Calculated properties

## Li3N in P6/mmm
Boltzmann transport at a constant relaxation time (r2SCAN's bands fitted to HSE06's, with spin-orbit coupling) results
conductivity mass with 10²¹ holes per cm³ at 600 K: 1.48 mₑ
Seebeck coefficient with 10²¹ holes per cm³ at 600 K from the bands alone: 148 μV/K
ratio of the best axis's peak power factor with electrons at 600 K to the worst axis's at that doping: 1.4
ratio of the best axis's peak power factor with holes at 600 K to the worst axis's at that doping: 9.5
complexity factor with 10²¹ electrons per cm³ at 600 K: 3.8
complexity factor with 10²¹ holes per cm³ at 600 K: 2.9

## Ni3Co2Ti4ScLi3Ge5 in P1
Boltzmann transport at a constant relaxation time (r2SCAN's bands fitted to HSE06's, with spin-orbit coupling) results
conductivity mass with 10²¹ holes per cm³ at 600 K: 1.78 mₑ
Seebeck coefficient with 10²¹ holes per cm³ at 600 K from the bands alone: 178 μV/K
ratio of the best axis's peak power factor with electrons at 600 K to the worst axis's at that doping: 2.1
ratio of the best axis's peak power factor with holes at 600 K to the worst axis's at that doping: 1.3
complexity factor with 10²¹ electrons per cm³ at 600 K: 1.2
complexity factor with 10²¹ holes per cm³ at 600 K: 3.3